Calculated properties

| Crystal | Case | Functional | Remark | Result |
|---|---|---|---|---|
| amorphous indium-gallium oxide (2:1 In:Ga) | O atom (bonded to 2 In and 1 Ga; to 3 In and 1 Ga without the defect; 2.71 Å from the defect) at an O vacancy (charge 0; the missing O was bonded to 1 In and 2 Ga; nearest metals Ga at 2.0 Å, In at 2.1 Å, Ga at 2.3 Å, In at 2.4 Å and In at 3.2 Å) | r2SCAN | not checked against measurements; a learned potential made the glass; with the core hole its sign may differ | initial-state chemical shift of the O 1s binding energy from its mean in the defect-free film -0.09 eV; initial-state O 1s core-level shift (CLS) from the same atom's binding energy in the pristine structure -0.29 eV |
| amorphous In-Ga-Zn oxide (In:Ga:Zn = 1:3:6) | O atom (bonded to 2 Ga and 1 Zn; 3.44 Å from the defect) at an O vacancy holding one H (charge -1; as H on metal; the missing O was bonded to 1 In and 2 Zn; nearest metals Zn at 1.8 Å, In at 2.1 Å, Zn at 2.8 Å, Zn at 2.8 Å and Zn at 3.0 Å) | r2SCAN | not checked against measurements; a learned potential made the glass; it may ionize in a larger cell; metals trap two of the electrons, and in HSE06 such forms are almost never as stable as charge +1; without the cell's charged background, about 0.2 eV higher per unit of positive charge; with the core hole its sign may differ | initial-state chemical shift of the O 1s binding energy from its mean in the defect-free film -0.02 eV; initial-state O 1s core-level shift (CLS) from the same atom's binding energy in the pristine structure -0.19 eV |
| low-density amorphous InGaZnO4 (5.24 g/cm³) | O atom (bonded to 1 In, 1 Ga and 1 Zn; 2.86 Å from the defect) at an O vacancy holding two H (charge 0; as two H on metals; the missing O was bonded to 2 Ga and 2 Zn; nearest metals Ga at 1.8 Å, Zn at 2.1 Å, Ga at 2.7 Å, Zn at 2.7 Å and Zn at 3.6 Å) | r2SCAN | not checked against measurements; a learned potential made the glass; includes a lasting rearrangement of the glass; with the core hole its sign may differ | initial-state chemical shift of the O 1s binding energy from its mean in the defect-free film -0.53 eV; initial-state O 1s core-level shift (CLS) from the same atom's binding energy in the pristine structure -0.62 eV |
| amorphous Ga-Zn oxide (Ga:Zn = 1:5) | O atom (bonded to 1 Ga and 2 Zn; 2.64 Å from the defect) at interstitial H (charge -1; as H on metal; nearest metals Zn at 1.6 Å, Zn at 1.8 Å, Zn at 2.6 Å, Ga at 2.9 Å and Zn at 3.2 Å) | r2SCAN | not checked against measurements; a learned potential made the glass; usually not the lowest form at this charge; without the cell's charged background, about 0.2 eV higher per unit of positive charge; with the core hole its sign may differ | initial-state chemical shift of the O 1s binding energy from its mean in the defect-free film -0.58 eV; initial-state O 1s core-level shift (CLS) from the same atom's binding energy in the pristine structure -0.21 eV |
| a-In–Ga–Zn–O with cation ratio In:Ga:Zn = 1:2:1 | O atom (bonded to 1 In, 2 Ga and 1 Zn; 2.60 Å from the defect) at interstitial H (charge -1; as H on metal; nearest metals Zn at 1.7 Å, Ga at 1.9 Å, Ga at 2.5 Å, Ga at 2.8 Å and Zn at 3.1 Å) | r2SCAN | not checked against measurements; a learned potential made the glass; usually not the lowest form at this charge; includes a lasting rearrangement of the glass; without the cell's charged background, about 0.2 eV higher per unit of positive charge; with the core hole its sign may differ | initial-state chemical shift of the O 1s binding energy from its mean in the defect-free film 0.04 eV; initial-state O 1s core-level shift (CLS) from the same atom's binding energy in the pristine structure -0.18 eV |
| amorphous In-Ga-Zn oxide (In:Ga:Zn = 1:1:4) | O atom (bonded to 1 In and 3 Zn; 3.30 Å from the defect) at interstitial H (charge +1; as a hydroxyl; nearest metals Zn at 2.4 Å, Ga at 2.5 Å, Zn at 2.7 Å, Zn at 2.7 Å and Zn at 2.7 Å) | r2SCAN | not checked against measurements; a learned potential made the glass; includes a lasting rearrangement of the glass; without the cell's charged background, about 0.2 eV higher per unit of positive charge; with the core hole its sign may differ | initial-state chemical shift of the O 1s binding energy from its mean in the defect-free film 0.01 eV; initial-state O 1s core-level shift (CLS) from the same atom's binding energy in the pristine structure 0.06 eV |
| amorphous Ga-Zn oxide (Ga:Zn = 1:1) | O atom (bonded to 1 Ga and 3 Zn; 2.93 Å from the defect) at interstitial H (charge -1; as H on metal; nearest metals Zn at 1.7 Å, Zn at 1.9 Å, Zn at 2.3 Å, Zn at 2.8 Å and Zn at 3.0 Å) | r2SCAN | not checked against measurements; a learned potential made the glass; usually not the lowest form at this charge; includes a lasting rearrangement of the glass; without the cell's charged background, about 0.2 eV higher per unit of positive charge; with the core hole its sign may differ | initial-state chemical shift of the O 1s binding energy from its mean in the defect-free film -0.43 eV; initial-state O 1s core-level shift (CLS) from the same atom's binding energy in the pristine structure 0.07 eV |
| amorphous In-Ga-Zn oxide (In:Ga:Zn = 2:2:1) | O atom (bonded to 2 In and 1 Zn; 2.87 Å from the defect) at interstitial H (charge -1; as H on metal; nearest metals Ga at 1.6 Å, In at 2.7 Å, Zn at 2.8 Å, In at 3.1 Å and Ga at 3.5 Å) | r2SCAN | not checked against measurements; a learned potential made the glass; usually not the lowest form at this charge; includes a lasting rearrangement of the glass; without the cell's charged background, about 0.2 eV higher per unit of positive charge; with the core hole its sign may differ | initial-state chemical shift of the O 1s binding energy from its mean in the defect-free film -0.48 eV; initial-state O 1s core-level shift (CLS) from the same atom's binding energy in the pristine structure 0.04 eV |
| a-In–Ga–Zn–O with cation ratio In:Ga:Zn = 3:1:1 | O atom (bonded to 4 In; 3.12 Å from the defect) at interstitial H (charge -1; as a hydroxyl; nearest metals In at 2.7 Å, In at 2.8 Å, In at 2.9 Å, In at 3.0 Å and Zn at 3.1 Å) | r2SCAN | not checked against measurements; a learned potential made the glass; metals trap two of the electrons, and in HSE06 such forms are almost never as stable as charge +1; includes a lasting rearrangement of the glass; without the cell's charged background, about 0.2 eV higher per unit of positive charge; with the core hole its sign may differ | initial-state chemical shift of the O 1s binding energy from its mean in the defect-free film 0.07 eV; initial-state O 1s core-level shift (CLS) from the same atom's binding energy in the pristine structure 0.05 eV |
| a-In–Ga–Zn–O with cation ratio In:Ga:Zn = 4:2:3 | O atom (neighbours Ga at 1.86 Å (which has 4 O), Ga at 1.88 Å (5 O), Zn at 2.04 Å (5 O), Ga at 2.31 Å (5 O)), defect-free quenched configuration #6 | r2SCAN | not checked against measurements; a learned potential made the glass | initial-state chemical shift of the O 1s binding energy from its mean in the defect-free film 0.23 eV |
| a-In–Ga–Zn–O with cation ratio In:Ga:Zn = 4:1:1 | O atom (neighbours In at 2.10 Å (which has 5 O), In at 2.12 Å (5 O), In at 2.12 Å (5 O), In at 2.52 Å (6 O); 2.74 Å from the defect) at an O vacancy (charge +2; the missing O was bonded to 3 In and 1 Zn; nearest metals In at 2.3 Å, In at 2.4 Å, In at 2.4 Å, Zn at 2.7 Å and Ga at 3.6 Å) | r2SCAN | not checked against measurements; a learned potential made the glass; includes a lasting rearrangement of the glass; without the cell's charged background, about 0.2 eV higher per unit of positive charge; with the core hole its sign may differ | initial-state chemical shift of the O 1s binding energy from its mean in the defect-free film 0.49 eV; initial-state O 1s core-level shift (CLS) from the same atom's binding energy in the pristine structure 0.58 eV |
| a-In–Ga–Zn–O with cation ratio In:Ga:Zn = 5:1:3 | O atom (bonded to 3 In and 1 Zn; 2.96 Å from the defect) at interstitial H (charge -1; as H on metal; nearest metals Zn at 1.7 Å, In at 1.9 Å, In at 2.9 Å, Zn at 3.1 Å and In at 3.5 Å) | r2SCAN | not checked against measurements; a learned potential made the glass; usually not the lowest form at this charge; includes a lasting rearrangement of the glass; without the cell's charged background, about 0.2 eV higher per unit of positive charge; with the core hole its sign may differ | initial-state chemical shift of the O 1s binding energy from its mean in the defect-free film -0.04 eV; initial-state O 1s core-level shift (CLS) from the same atom's binding energy in the pristine structure 0.09 eV |
| a-In–Ga–Zn–O with cation ratio In:Ga:Zn = 1:4:1 | O atom (bonded to 2 Ga and 1 Zn; 3.13 Å from the defect) at an O vacancy holding one H (charge +1; as H on metal; the missing O was bonded to 1 In and 2 Ga; nearest metals Ga at 1.7 Å, Ga at 1.9 Å, In at 2.2 Å, Ga at 3.4 Å and In at 3.4 Å) | r2SCAN | not checked against measurements; a learned potential made the glass; without the cell's charged background, about 0.2 eV higher per unit of positive charge; with the core hole its sign may differ | initial-state chemical shift of the O 1s binding energy from its mean in the defect-free film 0.16 eV; initial-state O 1s core-level shift (CLS) from the same atom's binding energy in the pristine structure 0.00 eV |
| amorphous In-Ga-Zn oxide (In:Ga:Zn = 1:3:2) | O atom (of a hydroxyl; neighbours Ga at 1.85 Å (which has 4 O), Zn at 2.00 Å (3 O); H at 0.983 Å; 0.98 Å from the defect) at interstitial H (charge -1; as a hydroxyl; nearest metals Ga at 2.5 Å, Zn at 2.5 Å, Ga at 2.6 Å, In at 3.0 Å and Zn at 3.4 Å) | r2SCAN | not checked against measurements; a learned potential made the glass; metals trap two of the electrons, and in HSE06 such forms are almost never as stable as charge +1; without the cell's charged background, about 0.2 eV higher per unit of positive charge; with the core hole its sign may differ | initial-state chemical shift of the O 1s binding energy from its mean in the defect-free film 0.38 eV; initial-state O 1s core-level shift (CLS) from the same atom's binding energy in the pristine structure -0.25 eV |
| a-In–Ga–Zn–O with cation ratio In:Ga:Zn = 1:1:2 | O atom (bonded to 1 In and 3 Zn; 3.66 Å from the defect) at an O vacancy holding two H (charge +2; as one H on metal and a hydroxyl; the missing O was bonded to 3 In and 1 Zn; nearest metals Zn at 1.9 Å, In at 2.0 Å, In at 2.3 Å, In at 2.9 Å and Zn at 3.7 Å) | r2SCAN | not checked against measurements; a learned potential made the glass; without the cell's charged background, about 0.2 eV higher per unit of positive charge; with the core hole its sign may differ | initial-state chemical shift of the O 1s binding energy from its mean in the defect-free film 0.19 eV; initial-state O 1s core-level shift (CLS) from the same atom's binding energy in the pristine structure 0.08 eV |
| a-In–Ga–Zn–O with cation ratio In:Ga:Zn = 2:1:1 | O atom (bonded to 2 In, 1 Ga and 1 Zn; 2.50 Å from the defect) at interstitial H (charge -1; as H on metal; nearest metals Ga at 1.9 Å, In at 2.0 Å, Zn at 2.5 Å, In at 3.0 Å and In at 3.1 Å) | r2SCAN | not checked against measurements; a learned potential made the glass; usually not the lowest form at this charge; without the cell's charged background, about 0.2 eV higher per unit of positive charge; with the core hole its sign may differ | initial-state chemical shift of the O 1s binding energy from its mean in the defect-free film 0.57 eV; initial-state O 1s core-level shift (CLS) from the same atom's binding energy in the pristine structure -0.16 eV |